Computed values

crystal & case & theory & remark & result \\
\hline
rhombohedral YOF (0001)/cubic AlP (111)A interface & - & r²SCAN+rVV10 with HSE06 band edges & - & valence band offset of the film with respect to the substrate -3.25 eV; conduction band offset of the film with respect to the substrate 1.15 eV \\
triclinic In4Sn3O12 (001) covered by rhombohedral Ge4As2Te7 (0001) & - & r²SCAN+rVV10 & - & work of separation 0.44 J/m^2; shortest nearest-neighbor distance across the interface 2.66 Å; dipole-induced potential shift at the interface -0.70 eV \\
columbite MgNb2O6 (100) covered by rhombohedral Y2C (0001) & - & r²SCAN+rVV10 & this method failed a lab check: work of separation & work of separation 3.38 J/m^2 \\
cubic ZnGa2O4 (111) covered by orthorhombic Ti3B4 (001) & - & r²SCAN+rVV10 & this method failed a lab check: work of separation & work of separation 2.84 J/m^2 \\
vacancy-ordered double perovskite Cs2ZrCl6 (111) covered by rhombohedral RbNdSe2 (0001) & - & r²SCAN+rVV10 & - & work of separation 0.39 J/m^2; shortest nearest-neighbor distance across the interface 3.28 Å; dipole-induced potential shift at the interface -1.66 eV \\
crystalline AuPt/Al2O3, interfacial oxygen 2 nm⁻² & - & r²SCAN with HSE06 band edges & a learned potential made the glass; doubtful & EF − Ev at the interface 2.664 eV \\
LuSi contact on Si (001) & - & r²SCAN with HSE06 band edges & this method failed its lab check & Ec − EF at the interface 0.26 eV; EF − Ev at the interface 0.86 eV \\
orthorhombic Au2O3 (010) covered by monoclinic Ni3Sn4 (100) & - & r²SCAN+rVV10 & this method failed a lab check: work of separation & work of separation 3.48 J/m^2 \\
cubic AuZn (100) contact to rhombohedral ZnSnO3 (11-20) & - & r²SCAN+rVV10 with HSE06 band edges & this method failed a lab check: a barrier's change between two metals on one substrate & Ec − EF at the interface -0.24 eV; EF − Ev at the interface 3.39 eV \\
RuO2 contact on GaP (001) & - & r²SCAN with HSE06 band edges & this method failed a lab check: a barrier's change between two contacts on one III–V crystal; this method failed a lab check: a barrier's change between two nitrides or other such compounds on Si or Ge & Ec − EF at the interface 1.43 eV; EF − Ev at the interface 0.80 eV \\
Pm-3m ScAl3(110) on I-43d Sc4C3(110) & - & r²SCAN+rVV10 with HSE06 band edges & this method failed a lab check: a barrier's change between two metals on one substrate & Ec − EF at the interface 0.91 eV; EF − Ev at the interface 0.06 eV \\
Be (0001) bonded to Ti-terminated TiB2 (0001) & - & r²SCAN+rVV10 & - & work of separation 4.56 J/m^2; work of adhesion Wad (at most 2γ_metal) 3.99 J/m^2; Young's contact angle 0 degrees; metal–substrate distance 2.07 Å \\
Ni3Si contact on Si (001), with Se segregated at the interface & - & r²SCAN with HSE06 band edges & this method failed its lab check & Ec − EF at the interface 0.19 eV; EF − Ev at the interface 0.93 eV \\
As in place of Si at the interface of TiN(111) on 4H-SiC(0001) & 3.05×10¹⁴ per cm² & HSE & the cell has a built-in field; a lone dopant may differ; an idealized interface; the same calculation in r2SCAN failed its lab check on Si and Ge & Schottky barrier height for electrons, φBn 0.36 eV; Schottky barrier height to p-type material, φBp 2.77 eV \\
tetragonal CdSnP2 (100)/tetragonal AlInAs2 (001) [zincblende (100)] interface, lattice match 3 & - & r²SCAN+rVV10 with HSE06 band edges & not checked against measurements & valence band offset of the film with respect to the substrate -0.17 eV; conduction band offset of the film with respect to the substrate -0.37 eV \\
YC2 contact on c-BN (110) & - & r²SCAN with HSE06 band edges & this method failed its lab check & Ec − EF at the interface 2.54 eV; EF − Ev at the interface 3.25 eV \\
crystalline NbYC2/Al2O3, interfacial oxygen 4.5 nm⁻² & - & r²SCAN with HSE06 band edges & a learned potential made the glass; doubtful & EF − Ev at the interface 4.752 eV \\
In0.5Al0.5As/In0.5Ga0.5As(001) heterostructure with an interfacial As atom replaced by O & 1.44 x 10^14 cm^-2 & r²SCAN & - & ΔE_seg (In0.5Ga0.5As bulk → interface) -1.00 eV; ΔE_seg (In0.5Al0.5As bulk → interface) -0.02 eV; energy change on moving the impurity from the interior of In0.5Ga0.5As to the interior of In0.5Al0.5As -0.98 eV; change in the band offsets of In0.5Al0.5As relative to In0.5Ga0.5As 0.03 eV \\
TiN (001) bonded to Mo2C (110) & - & r²SCAN+rVV10 & - & work of separation 2.87 J/m^2; work of adhesion Wad (at most 2γ_metal) 2.87 J/m^2; Young's contact angle 52 degrees; metal–substrate distance 1.88 Å \\
bcc V (110) contact to orthorhombic MoO3 (100) & - & r²SCAN+rVV10 with HSE06 band edges & this method failed a lab check: a barrier's change between two metals on one substrate & Ec − EF at the interface 0.16 eV; EF − Ev at the interface 3.04 eV \\
TiPdGe contact on InP (110) & - & r²SCAN with HSE06 band edges & this method failed its lab check & Ec − EF at the interface 0.27 eV; EF − Ev at the interface 1.07 eV \\
F-43m BP(110) on Pnma SnSe(100) & - & r²SCAN+rVV10 & - & work of separation 0.74 J/m^2; shortest nearest-neighbor distance across the interface 2.07 Å; dipole-induced potential shift at the interface 0.99 eV \\
Hf(0001) on TiB(210) (FeB structure) & - & r²SCAN+rVV10 & - & work of separation 3.95 J/m^2; work of adhesion Wad (at most 2γ_metal) 3.95 J/m^2; Young's contact angle 34 degrees; metal–substrate distance 1.93 Å \\
amorphous SiO2/largely crystalline HfO2 with an oxide layer whose cations are 75% Mo and 25% Ta & - & r²SCAN with HSE06's opening & a learned potential made the glass & calculated slab band-gap energy 3.098 eV \\